First-principles data

formula  space group  case  method  remark  weakest principal phosphorus-31 hyperfine coupling [MHz]  ³¹P principal hyperfine coupling constant (intermediate in magnitude) [MHz]  ³¹P HFC A<sub>zz</sub> (principal value of largest magnitude) [MHz]
zinc-blende GaP  F-43m  Cu on Ga's site, charge 0, spin 1, about C3v symmetry, nucleus: P with 4 Ga at 2.36 to 2.37 Å, 5.98 Å from the atom with the most spin, mean of 3 alike  HSE  sensitive to the k-mesh; the isotropic part lacks core polarization  1.78  1.98  14.9